We ran PET-MAD-S 1.6 (machine-learned potential) on GaB2NSb2 (P3m1, trigonal) and found that its energy of formation is 0.12 eV per atom.